Crystal  Case  Theory  Remark  ²H quadrupole coupling constant C_Q [MHz]  Quadrupole asymmetry parameter η
low-density a-InGaZnO<sub>4</sub> model with ρ = 5.24 g·cm⁻³  H atom (neighbours In at 1.87 Å (which has 4 O), In at 1.90 Å (4 O); nearest O at 2.68 and 2.70 Å) at an O vacancy holding one H (charge +1; as H on metal; the missing O was bonded to 2 In and 1 Ga; nearest metals In at 2.0 Å, Ga at 2.0 Å, In at 2.1 Å, Ga at 3.0 Å and In at 3.5 Å)  r2SCAN  such values missed their lab check, which had only other elements; a learned potential made the glass  0.059  0.28